Q: What does r2SCAN give for tetragonal intermetallic RhCd2 [P4/mmm]?
A: The density is 8.76 g/cm³, the signed distance to the hull of all other phases (positive above) is -6 meV/atom, the energy of cohesion is 2.72 eV atom⁻¹ and the DOS at EF is 0.30 per eV per atom.

Task: estimate the r2SCAN result for trigonal Ir3Be2Si (iridium beryllium silicide) [P-3m1].
Answer: density 15.01 g/cm³, signed distance to the hull of all other phases (positive above) -26 meV/atom, energy of cohesion 6.36 eV atom⁻¹ and DOS at EF 0.14 per eV per atom

Task: estimate the r2SCAN result for hexagonal Tl3BO3 [P63/m].
Answer: density 7.94 g/cm³, signed distance to the hull of all other phases (positive above) -44 meV/atom and energy of cohesion 4.45 eV atom⁻¹

Task: estimate the r²SCAN+rVV10 result for YThSb2Te2 [P4mm].
Answer: density 7.83 g/cm³, signed distance to the hull of all other phases (positive above) -25 meV/atom, energy of cohesion 4.85 eV atom⁻¹ and DOS at EF 0.21 per eV per atom

Q: What does r2SCAN give for monoclinic CaCu2As2 (calcium copper arsenide) [C2/m]?
A: The density is 5.94 g/cm³, the signed distance to the hull of all other phases (positive above) is 13 meV/atom, the energy of cohesion is 3.70 eV atom⁻¹ and the DOS at EF is 0.18 per eV per atom.

Task: estimate the r2SCAN result for cubic intermetallic Sc2RuPt [Fm-3m].
Answer: density 9.54 g/cm³, signed distance to the hull of all other phases (positive above) 16 meV/atom, energy of cohesion 6.03 eV atom⁻¹ and DOS at EF 0.23 per eV per atom

Q: What does r²SCAN+rVV10 give for tetragonal Pb2BrClF2 [P4/nmm]?
A: The density is 7.49 g/cm³ and the energy of cohesion is 3.78 eV atom⁻¹.

Task: estimate the r2SCAN result for Na2H(OH) [P21/m].
Answer: density 1.84 g/cm³, signed distance to the hull of all other phases (positive above) 14 meV/atom and energy of cohesion 2.90 eV atom⁻¹

Q: What does r²SCAN+rVV10 give for Mn4Se3S [R-3m]?
A: The density is 5.35 g/cm³, the signed distance to the hull of all other phases (positive above) is 30 meV/atom and the energy of cohesion is 4.07 eV atom⁻¹.

Q: What does r2SCAN give for cubic KSb2 (potassium antimonide) [Fd-3m]?
A: The density is 4.91 g/cm³, the signed distance to the hull of all other phases (positive above) is 80 meV/atom, the energy of cohesion is 2.30 eV atom⁻¹ and the DOS at EF is 0.38 per eV per atom.

Task: estimate the r2SCAN result for orthorhombic Li2O2 (lithium oxide) [Cmce].
Answer: density 2.23 g/cm³ and energy of cohesion 3.68 eV atom⁻¹
In experiments on Li2O2 (P63/mmc), the density is 2.3 g/cm³.

Q: What does r2SCAN give for NaLi2H3 [Cmc21]?
A: The density is 0.94 g/cm³, the signed distance to the hull of all other phases (positive above) is 38 meV/atom and the energy of cohesion is 2.24 eV atom⁻¹.